Formula	Symmetry	Method	Result	experimental value
NaI	I41/amd	PBE+D3(BJ)	density 3.567 g cm⁻³; mean distance to the closest neighbouring atom 3.098 Å; lattice parameter a 4.381 Å; c lattice constant 14.55 Å; shortest interatomic distance involving Na 3.098 Å	NaI (NaCl type, Fm-3m): density = 3.667 g/cm³ (293 K, X-ray)
Ba2TiNbO6	P4/mmm	PBEsol	density 6.504 g cm⁻³; mean distance to the closest neighbouring atom 2.167 Å; lattice parameter a 4.029 Å; c lattice constant 8.044 Å; mean distance between the barium site and the 12 closest atoms 2.848 Å	-